Computed values

Calculations on a neutral N interstitial in Zr4N3 [I4/mmm, no. 139] (35-atom supercell, N-rich conditions) with DFT (r2SCAN) yield a formation energy of -4.1 eV.
With DFT (PBEsol), we obtain for the (100) face of Na3CrO4 [I-42m, no. 121] (12.5 Å thin film) a density of states within about 0.2 eV of the Fermi energy of 0.580 states/eV per atom, a spin polarization near the Fermi level of 99.14 % and a max. atomic spin moment ms of 1.060 Bohr magnetons.
With PET-MAD-S 1.6 (machine-learned potential), we obtain for a N-on-C substitution (next to 6 Nb) in TaNb2MoC2 [P3m1, no. 156] (sublattice concentration 1/8) a substitutional energy of -1.0 eV.
With TASK, we obtain for a (001) surface slab of CaMgS2 (about 8 Å thick, orientation given in the ordered crystal's axes, with cadmium in place of the outermost magnesium) a valence band maximum below the vacuum level of 5.2 eV.
With hybrid DFT (HSE06), we obtain for a vanadium-on-Ge substitution in GeO2 [I4/m, no. 87] (dopant: V, 25%) a theoretical electronic gap between occupied and empty levels of 1.770 eV, a total spin magnetic moment of the cell of 1 Bohr magnetons and a max. atomic spin moment ms of 0.852 Bohr magnetons.
With DFT (r2SCAN), we obtain for LiCrBr4 [P2/m] an orientationally averaged effective hole mass (harmonic average) of 1.224 mₑ and a max. atomic spin moment ms of 2.852 Bohr magnetons.
With hybrid DFT (HSE06), we obtain for a (001) surface slab of Ag4Cu (~11 Å thick ({103} of the parent tetragonal lattice), outermost Ag replaced by Zn) a theoretical bandgap energy of 0.0 eV.
Calculations on the (001) face of gamma-MnO2 [C2/m, no. 12] (15.0 Å thin film) with hybrid DFT (HSE06) (remark: not the ground state) yield an E_vac − E_CBM of 6.8 eV. As measured, MnO2 (β, P42/mnm) has an electron affinity of 5.29 eV (pyrolytic, high vacuum after heat treatment).
With vdW-DF3-opt2, we obtain for Sc2Zr3C4 [C2/m, no. 12] a density of states within about 0.2 eV of the Fermi energy of 0.444 states/eV per atom.
Calculations on Ca4La2As3O2 [I4/mmm, no. 139] with DFT (PBEsol) yield a C33 of 140.4 GPa, a C44 of 33.10 GPa, an isotropic Poisson ratio (VRH) of 0.254, a longitudinal sound velocity vl (polycrystalline) of 5.142 km/s, a transverse elastic wave velocity in the polycrystal of 2.951 km/s and a θD from elastic constants of 345.9 K.
With MACE-MPA-0+D3(BJ) (machine-learned potential), we obtain for Sb2OSSe [C2/m, no. 12] a ΔHf of -0.7 eV/atom.
With DFT (r2SCAN), we obtain for the (101) face of PtTe [P42/mmc, no. 131] (6.8 Å thin film) a specific surface energy of 0.5 J m-2.
Calculations on the (100) face of BaCu8P4 [P-1, no. 2] (10.1 Å thin film) with hybrid DFT (HSE06) yield a theoretical bandgap energy of 0.0 eV.
With hybrid DFT (HSE06), we obtain for a neutral vacant Cu site (6-fold site) in Cu2ZnO4 [R3m, no. 160] (28 atoms/cell) a density of states within about 0.4 eV of the Fermi energy of 0.272 states/eV per atom.
Calculations on MgNi2In4 [R-3m, no. 166] with OFR2 (remark: doubtful: it includes the strain energy of another functional's geometry) yield a ΔHf of -0.1 eV/atom.
With r²SCAN+D3(BJ)-ATM+SOC, we obtain for the (100) surface of CdHg3ZnTe5 [Imm2] (9.1 Å film) (remark: doubtful: it includes the strain energy of another functional's geometry) a specific surface energy of 0.3 J m-2.